Simulation summary

When VTe2 (P-3m1) (+1.2% shear strain between [1-100] and [0001]) is calculated with r2SCAN+D3(BJ) (remark: doubtful: the cells may be in different spin or electronic states, so their differences needn't come from the stated change), the lowest optical phonon at the zone centre (negative if imaginary) is 79.01 cm⁻¹.

When NaCl-type InP ((110)-plane biaxial strain: -1%) is calculated with GFN1-xTB (tight binding), the lowest optical phonon at the zone centre (negative if imaginary) is 235.2 cm⁻¹.

When SrZnO2 (R-3m) (at 6 GPa) is calculated with PBEsol+D3(BJ)+U, the lowest optical phonon at the zone centre (negative if imaginary) is 108.5 cm⁻¹.

When Pb3HgSnS5 (R3m) is calculated with PBEsol, the lowest optical phonon at the zone centre (negative if imaginary) is 33.14 cm⁻¹.

When LaPt2Al2 (P4/mmm) (on the lattice of LaPt2Zn2) is calculated with PBEsol, the lowest optical phonon at the zone centre (negative if imaginary) is 92.03 cm⁻¹, the resistivity from phonons at 300 K (in the basal plane) is 16.50 μΩ cm, the resistivity from phonons at 300 K (along c) is 49.53 μΩ cm, the electron-phonon coupling constant λ is 0.635 and the electrons' mean free path at 300 K is 4.999 nm.

We ran PBEsol on RhCuAs (F-43m) and found that its lowest optical phonon at the zone centre (negative if imaginary) is 162.4 cm⁻¹.

We ran HISS on ordered Rb0.5Na0.5HI2 (I222) and found that its lowest optical phonon at the zone centre (negative if imaginary) is -139.1 cm⁻¹.

When HfCu2 (P6/mmm) (+2.25% biaxial strain in the (0001) plane, other dimensions held) is calculated with HSE06, the lowest optical phonon at the zone centre (negative if imaginary) is 108.3 cm⁻¹.

When L12 Ni3Al ((001)-plane biaxial strain: +0.8%) is calculated with r²SCAN, the lowest optical phonon at the zone centre (negative if imaginary) is 213.6 cm⁻¹.

We ran HSE06 on PTe (I4/mmm) and found that its lowest optical phonon at the zone centre (negative if imaginary) is -127.2 cm⁻¹.

We ran r²SCAN on SrBiAgSe3 (Cmcm) and found that its lowest optical phonon at the zone centre (negative if imaginary) is 15.69 cm⁻¹.

We ran PET-OMAD-S (machine-learned potential) on Ba2MgCd3Ge4 (C222) (+0.5% biaxial strain in the (001) plane) and found that its lowest optical phonon at the zone centre (negative if imaginary) is 35.03 cm⁻¹.

When LuZrTi2P2 (I4mm) ((001)-plane biaxial strain: +0.75%) is calculated with MACE-MPA-0 (machine-learned potential), the lowest optical phonon at the zone centre (negative if imaginary) is 113.9 cm⁻¹.

We ran PBEsol on wurtzite CdO ((10-10)-plane biaxial strain: +4.5%) and found that its lowest optical phonon at the zone centre (negative if imaginary) is 50.50 cm⁻¹.

When InAl4N2P3 (R3m) is calculated with r²SCAN, the lowest optical phonon at the zone centre (negative if imaginary) is 60.78 cm⁻¹.

We ran r²SCAN on TiPH (F-43m) (remark: doubtful) and found that its lowest optical phonon at the zone centre (negative if imaginary) is -501.8 cm⁻¹.